DFT results

compound	case	method	remark	XPS chemical shift of In 3d5/2 from the substrate component [eV]	initial-state contribution to the substrate-referenced indium 3d5/2 binding-energy shift [eV]	relaxation contribution to the In 3d5/2 chemical shift with respect to the substrate peak [eV]
bixbyite (Ia-3) In2O3 with a hydroxylated (111) face carrying bridging OH at an areal density of 3.4 nm⁻²	surface In atom (bonded to 5 O, and to N of the adsorbate; 1.3 Å below the adsorbate-free surface's top heavy atom) beside the adsorbed product of the step O-H* + SiH2(NEt2)2 → O-SiH2(NEt2)* + HNEt2, adsorption density 0.56 nm⁻²	r2SCAN ΔSCF on r2SCAN+rVV10 geometries	its lab check passed, but had no case like this; the product may have lower forms	0.20	0.21	-0.01